Calculated properties

- AgNdSe2 in P-421m: r2SCAN+rVV10 first-step mass loss due to Se release 9.6 %
- Ba5MoSi2O12 in C2: r²SCAN formation energy from the elements -3.04 eV per atom